Computed values

formula; symmetry; functional; G [GPa]; E [GPa]
ZrMoN2; Pnma; r2SCAN; 160.6; 407
Al3 As2 Cu1 Se2; No. 115; r2SCAN; 37; 95
Mn3Ru; Immm; r2SCAN; 57; 150
Be1 N2 W1; No. 58; r2SCAN; 192; 469
La1 O8 Ta2 Y1; No. 5; r2SCAN; 67; 175
As1 C1 Cr2; No. 194; PBEsol; 71; 193
As2 Ba2 Mn2 Te5 Zn4; No. 119; r2SCAN+rVV10; 24; 63
Co2 Fe1 Mn1; No. 123; r2SCAN; 124; 310
B6 Mn1 Zr2; No. 55; r2SCAN; 210; 473
O'3-NaNiO2; C2/m; r2SCAN+U; 81; 199
Ba1 O6 Sr5; No. 12; r2SCAN; 54; 135
Co1 N1 Sr1; No. 63; r2SCAN; 32; 82